Computed values

| formula | space group | case | functional | remark | result |
|---|---|---|---|---|---|
| tetragonal spinel copper chromite | - | - | Boltzmann equation in r²SCAN+U | - | proportion of κ_lat due to intermode phonon tunnelling at 300 K (Boltzmann transport, r²SCAN+U) 7.25 %; average phonon linewidth-to-frequency ratio at 300 K from the Boltzmann transport equation with r2SCAN+U 2.47 % |
| Hf2TcIr | Fm-3m | - | r2SCAN meta-GGA | - | shear modulus 114 GPa; Young's modulus of elasticity 291 GPa |
| Sc3AsTe3 | P21/m | - | HSE06 hybrid DFT | without spin-orbit coupling | calculated band-gap energy 0.21 eV |
| AgInSnSe₄ | I4̄ | (101) face | r²SCAN+rVV10 | - | surface energy γ 0.51 J m⁻² |